Computed values

formula	case	method	remark	result
Sc(CH₃CH(CH₂)CH₃)Br₂* + H* → ScBr₂* + CH₃CH(CH₃)CH₃* on the Al/Sc-terminated Al₃Sc(111) surface	-	RPBE//rev-vdW-DF2	the saddle is only one stage's, and another may be higher; DFT didn't follow the whole path	activation barrier from reactants adsorbed at infinite separation 0.64 eV
diffusion of the Si vacancy along the (113) twin boundary in C54 TiSi2	taking a as the shortest and c as the longest cell axis	RPBE	not checked against measurements	E_segr vs the same defect in bulk TiSi₂ (<0 = bound) -1.68 eV
anatase TiO₂ supercell of 16 formula units containing 3 substitutional Sc (Ti site) and 1 interstitial Sc	lowest in energy of the arrangements tried, cell shape and volume relaxed, space group P1	r²SCAN+rVV10	not checked against measurements	calculated bandgap 2.55 eV
dissociation of adsorbed SiH₃CH₃ into adsorbed SiH₂CH₃ and H on the Ni/Si-terminated NiSi(111) surface	-	harmonic transition-state theory on RPBE//rev-vdW-DF2	-	log10 k_b (s⁻¹ per site, unit coverages) at 300 °C -0.1; log₁₀ of the surface reaction probability per collision from the gas phase at 300 °C -7.4
CH3C(CH3)NCCH2 adsorbed on Si-terminated CoSi2(111)	-	RPBE//rev-vdW-DF2	the same calculation in rev-vdW-DF2 missed its lab check	formation energy referenced to gas-phase CH₄, NH₃ and H₂ 6.53 eV
model native oxide of W: a-WO₃, 4.1 OH nm⁻²	reaction MoOCl4 → MoOCl3* + Cl*, slab cell with a surface area of 1.46 nm²	r²SCAN+rVV10	one patch of a glass that a learned potential made	r(Mo–O) for the bond formed, product structure 1.80 Å; r(Cl–W) for the bond formed, product structure 2.38 Å
anatase-type TiO₂ containing 2 interstitial Li and 2 Ti-site Sc for every 8 formula units	minimum-energy configuration among those examined, no residual stress, sp. gr. P1̄	HSE06 on r²SCAN+rVV10 geometries	not checked against measurements; functionals give different space groups	calculated bandgap 3.63 eV
Ni(cyclo[CCHCHCHCH])(CH2CHCH2) adsorbed on Al/Ni-terminated NiAl(110) precovered with 3.2 I per nm²	lateral cell area: 0.94 nm²	RPBE//rev-vdW-DF2	the same calculation in rev-vdW-DF2 missed its lab check on clean surfaces; the layer rearranges into a higher form than its reference, and a lower one may exist	energy of formation from Ni(s), CH₄(g) and H₂(g) 11.97 eV; change in adsorption energy relative to the clean surface (positive = weaker binding) 0.84 eV
one V atom on free-standing graphene with a divacancy whose 4 rim atoms are replaced by N	-	HSE06+rVV10 on r²SCAN+rVV10 geometries	not checked against measurements; leaving the opening costs more	permeation barrier across the sheet, referenced to the landing site 0.04 eV
amorphous phase of InGaZnO₄ (270 K/ps quench)	O atom (bonded to 2 Ga and 1 Zn; to 2 Ga and 2 Zn without the defect; 2.29 Å from the defect) at an O vacancy (charge +2; the missing O was bonded to 1 In, 2 Ga and 1 Zn; nearest metals Ga at 2.1 Å, In at 2.2 Å, Ga at 2.3 Å, Zn at 2.4 Å and Ga at 3.6 Å)	r²SCAN	not checked against measurements; a learned potential made the glass; without the cell's charged background, about 0.2 eV higher per unit of positive charge; with the core hole its sign may differ	O 1s XPS binding energy shift (initial-state approximation) referenced to the mean of all O sites in the defect-free film 0.28 eV; initial-state contribution to the O 1s binding energy shift, referenced to the same atom with no defect present 0.63 eV
hydrogen interstitial (H_i) in amorphous Ga-Zn oxide with Ga:Zn = 5:1	+1 charge state, Ga–OH–Zn hydroxyl, d(Ga–O) = 1.88 Å, d(Zn–O) = 1.97 Å, d(H···O) = 2.19 Å to the next O	r²SCAN	a learned potential made the glass; this method's wavenumbers just missed their lab check	harmonic O–H bond-stretching wavenumber 3669 cm⁻¹; d(O–H) 0.969 Å; net charge on H by Bader partitioning 0.60 e
V_O filled by one H in amorphous In-Zn-O, In:Zn = 1:3	average over sites	r²SCAN	a learned potential made the glass; not checked against measurements; in r2SCAN it would probably ionise first at some sites	smallest single-jump barrier for metal-bonded H to form a hydroxyl group, charge state +1 1.16 eV